Calculated properties

Task: estimate the r2SCAN+rVV10 result for the Mo(110)/wz-AlN(0001)/Mo(110) heterostructure under short-circuit conditions (8 cation planes thick, bcc Mo strained to fit the film, abrupt single-domain model, polarized from bottom to top, with one N moved from the film's outermost layer into the electrode at the bottom interface, one per 42 Å², neutral cell, planes counted from the interface that the polarization points away from) (remark: not checked against measurements).
Answer: cation ⟨q_Bader⟩ in cation layer 1 2.08 e, cation ⟨q_Bader⟩ in cation layer 2 2.40 e, cation ⟨q_Bader⟩ in cation layer 3 2.40 e, cation ⟨q_Bader⟩ in cation layer 4 2.40 e, cation ⟨q_Bader⟩ in cation layer 5 2.40 e and cation ⟨q_Bader⟩ in cation layer 6 2.40 e

Task: estimate the r2SCAN+rVV10 result for the Pt(111)/wz-Al0.67Sc0.33N(0001)/Pt(111) heterostructure under short-circuit conditions (fcc platinum constrained to the film's in-plane cell, ordered alloy 6 cationic layers thick with minority cations along zigzag chains, one domain, sharp interfaces, polarization directed away from the electrode next to the first layer) (remark: not checked against measurements).
Answer: cation ⟨q_Bader⟩ in cation layer 1 2.23 e, cation ⟨q_Bader⟩ in cation layer 2 2.23 e, cation ⟨q_Bader⟩ in cation layer 3 2.22 e, cation ⟨q_Bader⟩ in cation layer 4 2.23 e, cation ⟨q_Bader⟩ in cation layer 5 2.23 e and cation ⟨q_Bader⟩ in cation layer 6 2.18 e

Task: estimate the r2SCAN+rVV10 result for a metal-ferroelectric-metal stack of (111)-oriented Pca2_1 Hf0.5Zr0.5O2 and Pt(111) electrodes at zero bias (6 cation planes thick, ordered alloy, fcc Pt strained to fit the film, abrupt single-domain model, polarization counted from cubic fluorite, polarized from bottom to top, with one O vacancy in the outermost layer at the top interface, one per 45 Å², neutral cell, planes counted from the interface that the polarization points away from) (remark: not checked against measurements; an electrode reconstructed).
Answer: cation ⟨q_Bader⟩ in cation layer 1 2.62 e, cation ⟨q_Bader⟩ in cation layer 2 2.67 e, cation ⟨q_Bader⟩ in cation layer 3 2.67 e, cation ⟨q_Bader⟩ in cation layer 4 2.67 e, cation ⟨q_Bader⟩ in cation layer 5 2.67 e and cation ⟨q_Bader⟩ in cation layer 6 2.53 e

Task: estimate the r2SCAN+rVV10 result for a shorted capacitor of polar (Pca21) Hf0.5Zr0.5O2 (001) between Nb-ended NbN(111) electrodes (8 cation planes thick, ordered alloy, rock-salt NbN strained to fit the film, abrupt single-domain model, polarization counted from cubic fluorite, planes counted from the interface that the polarization points away from) (remark: not checked against measurements; an electrode reconstructed).
Answer: cation ⟨q_Bader⟩ in cation layer 1 2.28 e, cation ⟨q_Bader⟩ in cation layer 2 2.66 e, cation ⟨q_Bader⟩ in cation layer 3 2.67 e, cation ⟨q_Bader⟩ in cation layer 4 2.67 e, cation ⟨q_Bader⟩ in cation layer 5 2.67 e and cation ⟨q_Bader⟩ in cation layer 6 2.66 e

Q: What does r2SCAN+rVV10 give for an MFM capacitor at 0 V (ferroelectric: tetragonal P4mm PbTiO3 (001), both electrodes: Pt (001)) (17 cation planes thick, ending in TiO2, fcc Pt strained to fit the film, abrupt single-domain model, with Nb in place of all the outermost cations at its top interface, polarized away from the top interface, planes counted from the interface that the polarization points away from) (remark: not checked against measurements)?
A: The cation ⟨q_Bader⟩ in cation layer 1 is 2.70 e, the cation ⟨q_Bader⟩ in cation layer 2 is 1.44 e, the cation ⟨q_Bader⟩ in cation layer 3 is 2.28 e, the cation ⟨q_Bader⟩ in cation layer 4 is 1.42 e, the cation ⟨q_Bader⟩ in cation layer 5 is 2.28 e and the cation ⟨q_Bader⟩ in cation layer 6 is 1.42 e.

Q: What does r2SCAN+rVV10 give for an MFM capacitor at 0 V (ferroelectric: tetragonal P4mm PbTiO3 (001), both electrodes: Cu (001)) (17 cation planes thick, ending in PbO, fcc Cu strained to fit the film, abrupt single-domain model, planes counted from the interface that the polarization points away from) (remark: not checked against measurements; the electrode is strained by up to 8.7%)?
A: The cation ⟨q_Bader⟩ in cation layer 1 is 1.36 e, the cation ⟨q_Bader⟩ in cation layer 2 is 2.31 e, the cation ⟨q_Bader⟩ in cation layer 3 is 1.43 e, the cation ⟨q_Bader⟩ in cation layer 4 is 2.31 e, the cation ⟨q_Bader⟩ in cation layer 5 is 1.43 e and the cation ⟨q_Bader⟩ in cation layer 6 is 2.31 e.

Task: estimate the r2SCAN+rVV10 result for a shorted capacitor of tetragonal (P4mm) BaTiO3 (001) between RuO2-ended SrRuO3(001) electrodes (17 cation planes thick, ending in BaO, cubic perovskite SrRuO3 strained to fit the film, abrupt single-domain model, with La in place of all the outermost cations at its top interface, polarized away from the top interface, reached by spontaneous reversal from the opposite polarity, planes counted from the interface that the polarization points away from) (remark: not checked against measurements).
Answer: cation ⟨q_Bader⟩ in cation layer 1 2.16 e, cation ⟨q_Bader⟩ in cation layer 2 2.30 e, cation ⟨q_Bader⟩ in cation layer 3 1.56 e, cation ⟨q_Bader⟩ in cation layer 4 2.29 e, cation ⟨q_Bader⟩ in cation layer 5 1.56 e and cation ⟨q_Bader⟩ in cation layer 6 2.29 e

Q: What does r2SCAN+rVV10 give for a wurtzite Al0.67Sc0.33N(0001) film sandwiched between Ti-terminated TiN(111) electrodes under short-circuit conditions (8 cation planes thick, ordered alloy with zigzag chains of the rarer cation, rock-salt TiN strained to fit the film, abrupt single-domain model, with 1 N added for each outermost cation at its top interface, polarized away from the top interface, planes counted from the interface that the polarization points away from) (remark: not checked against measurements; the electrode is strained by up to 5.6%; an electrode reconstructed)?
A: The cation ⟨q_Bader⟩ in cation layer 1 is 2.22 e, the cation ⟨q_Bader⟩ in cation layer 2 is 2.23 e, the cation ⟨q_Bader⟩ in cation layer 3 is 2.23 e, the cation ⟨q_Bader⟩ in cation layer 4 is 2.23 e, the cation ⟨q_Bader⟩ in cation layer 5 is 2.23 e and the cation ⟨q_Bader⟩ in cation layer 6 is 2.23 e.

Q: What does r2SCAN+rVV10 give for a shorted capacitor of polar (Pca21) Hf0.5Zr0.5O2 (001) between Mo(110) electrodes (8 cation planes thick, ordered alloy, bcc Mo strained to fit the film, abrupt single-domain model, polarization counted from cubic fluorite, with 1/2 O added and 1/2 H added for each outermost cation at its top interface, polarized toward the top interface, planes counted from the interface that the polarization points away from) (remark: not checked against measurements)?
A: The cation ⟨q_Bader⟩ in cation layer 1 is 2.45 e, the cation ⟨q_Bader⟩ in cation layer 2 is 2.67 e, the cation ⟨q_Bader⟩ in cation layer 3 is 2.67 e, the cation ⟨q_Bader⟩ in cation layer 4 is 2.67 e, the cation ⟨q_Bader⟩ in cation layer 5 is 2.67 e and the cation ⟨q_Bader⟩ in cation layer 6 is 2.67 e.

Q: What does r2SCAN+rVV10 give for a shorted capacitor of polar (Pca21) Hf0.5Zr0.5O2 (111) between Ru(0001) electrodes (6 cation planes thick, ordered alloy, hcp Ru strained to fit the film, abrupt single-domain model, polarization counted from cubic fluorite, with Ta in place of all the outermost cations and 1/2 O added for each outermost cation at its top interface, polarized toward the top interface, planes counted from the interface that the polarization points away from) (remark: not checked against measurements; the film became distorted at an interface)?
A: The cation ⟨q_Bader⟩ in cation layer 1 is 2.56 e, the cation ⟨q_Bader⟩ in cation layer 2 is 2.67 e, the cation ⟨q_Bader⟩ in cation layer 3 is 2.67 e, the cation ⟨q_Bader⟩ in cation layer 4 is 2.67 e, the cation ⟨q_Bader⟩ in cation layer 5 is 2.67 e and the cation ⟨q_Bader⟩ in cation layer 6 is 2.72 e.

Q: What does r2SCAN+rVV10 give for an MFM capacitor at 0 V (ferroelectric: tetragonal P4mm KNbO3 (001), both electrodes: Pd (001)) (16 cation planes thick, ending in NbO2 below and KO above, fcc Pd strained to fit the film, abrupt single-domain model, polarized toward the top interface, planes counted from the interface that the polarization points away from) (remark: not checked against measurements)?
A: The cation ⟨q_Bader⟩ in cation layer 1 is 2.66 e, the cation ⟨q_Bader⟩ in cation layer 2 is 0.84 e, the cation ⟨q_Bader⟩ in cation layer 3 is 2.84 e, the cation ⟨q_Bader⟩ in cation layer 4 is 0.83 e, the cation ⟨q_Bader⟩ in cation layer 5 is 2.84 e and the cation ⟨q_Bader⟩ in cation layer 6 is 0.83 e.

Task: estimate the r2SCAN+rVV10 result for a wurtzite GaN(0001) film sandwiched between C-terminated TiC(111) electrodes under short-circuit conditions (8 cation planes thick, rock-salt TiC strained to fit the film, single domain, planes counted from the interface that the polarization points away from) (remark: not checked against measurements; an interface reacted).
Answer: cation ⟨q_Bader⟩ in cation layer 1 1.24 e, cation ⟨q_Bader⟩ in cation layer 2 1.61 e, cation ⟨q_Bader⟩ in cation layer 3 1.62 e, cation ⟨q_Bader⟩ in cation layer 4 1.62 e, cation ⟨q_Bader⟩ in cation layer 5 1.62 e and cation ⟨q_Bader⟩ in cation layer 6 1.62 e